Simulation summary

Task: estimate the PBEsol+DMFT result for Ni3Pt2CoFe2 (P4mm, no. 99).
Answer: largest lasting moment of a d shell in the paramagnet 2.659 μB and largest instantaneous moment of a d shell 2.851 μB

Task: estimate the r2SCAN meta-GGA result for a (100)-oriented AuHfN surface (I4/mmm, no. 139) (5.8 Å thick film) (remark: doubtful).
Answer: density of states within about 0.2 eV of the Fermi level 0.156 states/eV per atom

Task: estimate the PET-OMAD-S (machine-learned potential) result for a neutral C-on-N antisite (site 1 of 3) in ZrNb3CN3 (P3m1) (32-atom cell, from the pure elements).
Answer: formation energy 1.47 eV

Q: What does HISS+SOC give for a (100) slab of BaAl2S4 (barium thioaluminate) (P4/nbm, no. 125) (15.3 Å thick film)?
A: The computed smallest direct gap is 5.019 eV.
Measurements on bulk BaAl2S4 (cubic, Pa-3) find a band gap of 4.1 eV.

Task: estimate the HSE06 hybrid DFT result for W4VSi10 (Fmmm, no. 69).
Answer: density of states within about 0.4 eV of the Fermi level 0.188 states/eV per atom

Q: What does DFT (PBEsol) give for a (010)-oriented Ga2PSb surface (Cm, no. 8) (8.2 Å thick film)?
A: The ionization energy is 4.91 eV.

Task: estimate the r2SCAN meta-GGA result for a (010)-oriented WYN3 surface (Pmc21, no. 26) (5.9 Å thick film).
Answer: surface energy 0.88 J/m²

Task: estimate the r²SCAN-L result for a neutral Mg vacancy (site 4 of 5) in Mg14AgIn (P4/mmm) (32-atom cell).
Answer: density of states within about 0.4 eV of the Fermi level 0.448 states/eV per atom

Task: estimate the r2SCAN meta-GGA result for a (110)-oriented BiPdCa surface (F-43m, no. 216) (9.5 Å thick film).
Answer: density of states within about 0.2 eV of the Fermi level 0.624 states/eV per atom

Task: estimate the r2SCAN meta-GGA result for the point defect In_Au (site 2 of 3) in SnGa3Au4Ba2 (C222, no. 21) (1-in-12 replacement).
Answer: substitution energy 0.38 eV

Q: What does SCAN+rVV10 give for a (001)-oriented VTaSi surface (Pnma, no. 62) (3.9 Å thick film)?
A: The work function is 4.61 eV.

Task: estimate the DFT (PBEsol) result for the (110) surface of Rb2NbF2Br4 (C2/m) (5.9 Å film) (remark: doubtful: a missing or small moment may come from starting with too little spin, or none).
Answer: work function 4.02 eV

Q: What does HSE06 hybrid DFT give for the point defect Ga_Ge (site 2 of 5) in Sn6Ge5Si (P3m1, no. 156) (1-in-15 replacement)?
A: The density of states within about 0.4 eV of the Fermi level is 0.076 states/eV per atom.

Q: What does r2SCAN meta-GGA give for WCo6Mn6Ge5 (P-62m, no. 189) (dopants far apart) (remark: doubtful: the cell, or its vacuum, may be too small for this result)?
A: The net spin moment of the cell is 41.64 μB.

Q: What does r2SCAN meta-GGA give for Pd4Te (P-421c, no. 114)?
A: The formation energy is -0.20 eV per atom.

Task: estimate the mTASK result for LaO2 (C2/m, no. 12).
Answer: computed widest gap near the Fermi level 5.298 eV and computed gap between filled and empty levels 5.298 eV